Crystal; System; Theory; Remark; QTAIM charge of the reacting O atom at the transition state [e]; QTAIM charge of the reacting H atom at the transition state [e]; QTAIM charge of the reacting Zr atom at the transition state [e]; QTAIM charge of the reacting N atom at the transition state [e]
amorphous HfO2 with 6.7 OH per nm²; "reaction O-H* + ZrCp(NMe2)3 → O-Zr(C5H5)(NMe2)2* + HNMe2 (ZrCp(NMe2)3 = (cyclopentadienyl)tris(dimethylamido)zirconium) at a full inhibitor layer of butanethiol (bound by BuSH + OH* → C4H9S* + H2O; 3.3 per nm²), less one molecule per cell,, 1.19 nm² cell"; r²SCAN+rVV10; "an unconfirmed saddle; one patch of a glass that a learned potential made"; -1.32; 0.57; 2.34; -1.24